Simulation summary

Calculations on a neutral vacancy on the arsenic sublattice in La6P3As2Bi (P-1) (36 atoms/cell) with r²SCAN+D3(BJ) (remark: doubtful: the moment doesn't fit the electron count, so bands are partly filled on this k-mesh) yield a net spin moment of the cell of 1.172 μB and a largest spin moment on one atom of 0.039 μB.
Calculations on a neutral vacancy on the rubidium sublattice in CuRb2F5 (P4/mmm) (32 atoms/cell) with PBEsol (remark: doubtful) yield a net spin moment of the cell of 0.049 μB and a largest spin moment on one atom of 0.732 μB.
Calculations on a lead-for-phosphorus substitution (site 2 of 4) in RuSi4P4 (P1) (on 1 of 16 sublattice sites) with LDA (remark: doubtful) yield a net spin moment of the cell of 0.357 μB and a largest spin moment on one atom of 0.049 μB.
With LDA, we obtain for a neutral vacancy on the oxygen sublattice in Bi3Ba4KO (I4/mcm) (36 atoms/cell) a net spin moment of the cell of 0.000 μB and a largest spin moment on one atom of 0.000 μB.
With r²SCAN, we obtain for a neutral vacancy on the niobium sublattice in Nb2SnBaO8 (P-1) (36 atoms/cell) a net spin moment of the cell of 1 μB and a largest spin moment on one atom of 0.314 μB.
Calculations on a rhodium-for-germanium substitution in pyrite-type GeN2 (on 1 of 16 sublattice sites) with HLE17 yield a net spin moment of the cell of 0.996 μB and a largest spin moment on one atom of 0.272 μB.
With PBEsol, we obtain for a neutral Sn vacancy in ZnAl2SnN4 (Pm) (32-atom cell) (remark: doubtful: the moment doesn't fit the electron count, so bands are partly filled on this k-mesh) a net spin moment of the cell of 3.569 μB and a largest spin moment on one atom of 0.766 μB.
With r²SCAN, we obtain for a neutral vacancy on the lanthanum sublattice in LaKSiSe4 (P21) (28 atoms/cell) a net spin moment of the cell of 1 μB and a largest spin moment on one atom of 0.154 μB.
With PBEsol, we obtain for a niobium-for-bismuth substitution in rhombohedral bismuth ferrite (on 1 of 8 sublattice sites) (remark: doubtful: the moment doesn't fit the electron count, so bands are partly filled on this k-mesh) a net spin moment of the cell of 0.727 μB and a largest spin moment on one atom of 3.499 μB.
Calculations on N substituting for O (site 2 of 2) in LuGe2TaO8 (I-4) (1 in 16) with vdW-DF-cx yield a net spin moment of the cell of 0.999 μB and a largest spin moment on one atom of 0.515 μB.
With PBEsol, we obtain for a neutral vacancy on the hydrogen sublattice (site 2 of 5) in InNH5OF4 (P-1) (24 atoms/cell) a net spin moment of the cell of 1 μB and a largest spin moment on one atom of 0.682 μB.
With vdW-DF-C09, we obtain for N substituting for O (next to 4 Zn) in MgZn7O8 (I-42m) (1 in 16) (remark: doubtful) a net spin moment of the cell of 0.333 μB and a largest spin moment on one atom of 0.150 μB.
With HSE06, we obtain for Gd substituting for Hf in rock-salt HfN (Fm-3m) (1 in 16) a net spin moment of the cell of 7.066 μB and a largest spin moment on one atom of 6.849 μB.
With MS-B86bl, we obtain for a lanthanum-for-radium substitution in NaCl-type radium oxide (on 1 of 16 sublattice sites) (remark: doubtful: the moment doesn't fit the electron count, so bands are partly filled on this k-mesh) a net spin moment of the cell of 0.778 μB and a largest spin moment on one atom of 0.023 μB.
Calculations on the neutral hydrogen interstitial in Ge2OF4 (Cc) (28 atoms/cell) with r²SCAN yield a net spin moment of the cell of 1 μB.
With PBEsol, we obtain for the neutral hydrogen interstitial in Sr3Bi2 (tristrontium dibismuthide) (R-3c) (30 atoms/cell) a net spin moment of the cell of 1 μB and a largest spin moment on one atom of 0.246 μB.
With r²SCAN, we obtain for a molybdenum-for-chromium substitution in Pt9CrTi2 (P4/mmm) (on 1 of 4 sublattice sites) (remark: doubtful) a net spin moment of the cell of 11.76 μB.
Calculations on a neutral vacancy on the oxygen sublattice (site 2 of 4) in Cu2NaH2Se2O10 (C2/m) (34 atoms/cell) with MS-B86bl yield a net spin moment of the cell of 1.999 μB and a largest spin moment on one atom of 0.447 μB.
With AM05, we obtain for Ge substituting for P in CsNaPH (P3m1) (25% Ge) a net spin moment of the cell of 1 μB and a largest spin moment on one atom of 0.573 μB.
With PBEsol, we obtain for a lutetium-for-gadolinium substitution in gadolinium titanate pyrochlore (on 1 of 8 sublattice sites) a net spin moment of the cell of 49 μB and a largest spin moment on one atom of 6.750 μB.
With AM05, we obtain for a neutral Mg vacancy (site 1 of 3) in Mg3Cd3S4Te2 (Pm) (24-atom cell) (remark: doubtful: the moment doesn't fit the electron count, so bands are partly filled on this k-mesh) a net spin moment of the cell of 1.037 μB and a largest spin moment on one atom of 0.171 μB.
With N12, we obtain for a molybdenum-for-scandium substitution (site 1 of 2) in Sc2S3 (scandium(III) sulfide) (Fddd) (on 1 of 16 sublattice sites) a net spin moment of the cell of 3.003 μB and a largest spin moment on one atom of 1.996 μB.
With r²SCAN+rVV10, we obtain for an arsenic-for-selenium substitution (site 4 of 6) in HgCd5Se6 (Cm) (on 1 of 18 sublattice sites) (remark: doubtful) a net spin moment of the cell of 0.498 μB and a largest spin moment on one atom of 0.145 μB.
With LDA, we obtain for an antimony-for-tin substitution (site 1 of 2) in SnMgRbCs (Amm2) (on 1 of 8 sublattice sites) (remark: doubtful) a net spin moment of the cell of 0.007 μB and a largest spin moment on one atom of 0.000 μB.